CH3N(CH2)CH2CH(CH3)O* dissociating to CH3NCH2CH(CH3)O* + CH2* on Al/Cu-terminated θ-CuAl2 (101) / optB88-vdW//rev-vdW-DF2 (remark: not checked against measurements; the surface itself rearranges) / reaction energy relative to isolated adsorbed species, without coadsorbate interactions: -0.31 eV
sinoite (Si2N2O), complex of Al incorporated on the Si sublattice and P incorporated on the Si sublattice, charge -1, spin 1/2, about C1 symmetry, nucleus: Si with 1 O at 1.62 Å and 3 N at 1.70 to 1.72 Å, 3.03 Å from the atom with the most spin / PBEsol on HSE06 geometries (remark: this charge is never the stable one; the isotropic part lacks core polarization) / ²⁹Si a_iso: 5.38 MHz / silicon-29 dipolar hyperfine coupling constant (A∥ − A_iso)/2: -1.66 MHz
wurtzite-type ZnO containing Zr at 4.17% of cation sites and charge-balancing cation vacancies at 4.17% of cation sites, stress-free, one quasi-random Zn44Zr2O48 cell, single domain / DFT-PBEsol (remark: the same calculation in r2SCAN+rVV10 missed its lab check; the gap is narrow, which makes responses unsure) / piezoelectric coefficient d33: 14.3 pm/V / piezoelectric coefficient d31: -6.8 pm/V / piezoelectric coefficient d15: -13.9 pm/V / clamped-film piezoelectric coefficient d33,f along c: 6.28 pm/V
a-In–Ga–Zn–O with cation ratio In:Ga:Zn = 2:3:1, O atom (bonded to 1 In and 2 Ga at 1.86 to 2.20 Å), defect-free, quenched sample 6 / LAK on r2SCAN geometries (remark: such values missed their lab check; a learned potential made the glass) / electric quadrupole coupling constant C_Q of the O-17 nucleus: 5.40 MHz
monoclinic ZrO2 (space group #14), complex of Cl incorporated on the O sublattice and Ge incorporated on the Zr sublattice, charge 0, spin 1/2, on the O site with 3 Zr at a mean 2.09 Å, about C1 symmetry, nucleus: O with 3 Zr at 2.13 to 2.28 Å and 1 Ge at 2.16 Å, 2.16 Å from the atom with the most spin / r2SCAN on HSE06 geometries (remark: this charge is never the stable one; in a test radical the isotropic part was over 25% off the all-electron value) / a_iso(¹⁷O): -105 MHz / uniaxial hyperfine constant b of the oxygen-17 nucleus (A∥ = a + 2b): -15.3 MHz
Si, complex of a substitutional Au atom and a substitutional B atom, net spin 2 μB at charge 0 and 3 μB at charge -1 / DFT-r2SCAN (remark: the spin is unsure; the pair isn't bound at some charges) / offset ΔQ of the potential energy curve minima for charge states 0 and -1: 1.08 amu^½ Å / maximum ionic displacement between the 0 and -1 charge states: 0.06 Å
α-cristobalite SiO2(101) with 2.4 OSiMe3 and 2.4 OH per nm², C atom (in a molecule with no bond to the surface; bonded to 3 H and N; one of 6 alike) of intact adsorbed ZrCp(NMe2)3, coverage 0.61 per nm² / HSE06 ΔSCF on r2SCAN+rVV10 geometries (remark: its lab check passed, but had no case like this; one of several forms of this termination) / C 1s binding energy (referenced to the vacuum level of the adsorbate-free surface, calibrated to one measured line): 289.99 eV
amorphous Ga-Zn oxide (Ga:Zn = 1:2), Zn atom (bonded to 4 O; 2.87 Å from the defect) at interstitial H (charge +1; as a hydroxyl; nearest metals Zn at 2.4 Å, Zn at 2.4 Å, Zn at 2.4 Å, Ga at 2.6 Å and Zn at 2.8 Å) / DFT-r2SCAN (remark: not checked against measurements; a learned potential made the glass; includes a lasting rearrangement of the glass; without the cell's charged background, about 0.2 eV higher per unit of positive charge; with the core hole its sign may differ) / Zn 1s BE shift (initial state only) vs. mean Zn BE of the defect-free film: -0.65 eV / initial-state contribution to the Zn 1s binding energy shift, referenced to the same atom with no defect present: -0.24 eV
non-crystalline As2Se3, one CO molecule, at one cell's bottleneck, centred 1.31 Å from the nearest atom of the undisturbed glass, closest contact O to As 2.96 Å, at the transition state / r2SCAN+rVV10 (remark: a learned potential made the glass; a lower path may be missing) / molecular Bader charge: -0.13 e / guest molecule bond length: 1.148 Å / maximum displacement d_max of any glass atom: 2.04 Å / distortion energy of the glass matrix: 0.75 eV
amorphous In-Ga-Zn oxide (In:Ga:Zn = 1:4:1), O atom (neighbours Ga at 1.87 Å (which has 4 O), Zn at 2.02 Å (4 O), Ga at 2.15 Å (5 O), Zn at 2.20 Å (4 O)), defect-free, quenched sample 4, 1 eV broadening, energy scale calibrated to ZnO's measured peak / r2SCAN with a full core hole (remark: not checked against measurements; a learned potential made the glass) / O K-edge XANES peak height (absolute cross section, peak 1 of 3): 1.56 Mb / O K-edge absorption cross section at the 2nd of 3 peaks: 0.67 Mb / σ_peak (O K-edge XAS, peak 3 of 3): 0.45 Mb
wurtzite GaN co-doped with Be (16.7% of cation sites) and Hf (16.7% of cation sites), stress-free, one quasi-random Ga32Be8Hf8N48 cell / DFT-r2SCAN (remark: not checked against measurements) / κ⊥ (static, perpendicular to c, fixed strain): 11.14 / static relative permittivity εr along c at constant strain: 14.49
amorphous indium-gallium oxide (1:5 In:Ga), Ga atom (bonded to 4 O; to 5 O without the defect; 3.45 Å from the defect) at an O vacancy with two H 4.0 and 5.8 Å away (charge +2; as one H on metal and a hydroxyl; the missing O was bonded to 3 Ga; the metals nearest to the vacant site are Ga at 2.1 Å, Ga at 2.2 Å, Ga at 2.6 Å, Ga at 2.8 Å and Ga at 3.0 Å) / LAK on r2SCAN geometries (remark: such values missed their lab check; a learned potential made the glass; includes a lasting rearrangement of the glass) / nuclear quadrupole coupling constant C_Q of ⁷¹Ga: -19.7 MHz
hexagonal La2O3, Cr incorporated on the La sublattice, net spin 3 μB at charge 0 and 4 μB at charge -1 / DD-r2SCAN (remark: such values missed their lab check) / reorganization energy in charge state 0, from the optimized geometry of charge state -1: 1.83 eV / reorganization energy in charge state -1, from the optimized geometry of charge state 0: 1.95 eV
reaction Rh(CH2CHCHCH2)(Cp)* → Rh(cyclo[CCHCHCHCH])(CH2CHCHCH2)* + H* on Rh(100) / harmonic transition-state theory on RPBE//rev-vdW-DF2 (remark: an adsorbate's ring lies on the surface, and has nearly left its metal; it probably has a faster way to split) / log₁₀ of the forward rate constant kf (s⁻¹) at 200 °C: 8.1 / log₁₀ of the forward rate constant kf (s⁻¹) at 300 °C: 8.9 / log₁₀ of the forward rate constant kf (s⁻¹) at 400 °C: 9.5 / 300 °C reverse rate constant per site at unit coverages, log10(k/s⁻¹): 0.8
cubic Y2O3 (space group Ia-3), interstitial Ta, in the lowest form on its migration path / DFT-HSE06 (remark: the supercell may bias an open shell's anisotropy; not checked against measurements) / lowest principal elastic dipole moment at charge +2 and EF = Ev (positive sign: defect expands the lattice): 10.9 eV / intermediate principal value of the force dipole tensor (elastic dipole, positive for dilation of the crystal) in the +2 charge state, EF at the valence band top: 10.9 eV / largest eigenvalue of the defect force-dipole tensor at charge +2, with the Fermi level at the valence band edge (positive when the defect expands the lattice): 14.8 eV
second intermediate in the aqueous cleavage of the Ta-O bond of TaO(OH)2-OTaO(OH)2 (a cluster model of Ta2O5) by two HF, 3 further explicit waters, etchant at 1 mol/L, its parts already together, a path on which the metal first binds the new group; at this point: with the bond whole and a new group other than water on the metal / ωB97M-V/SMD//B3LYP-D4 / WBI of the Ta–O bond to the leaving group: 0.89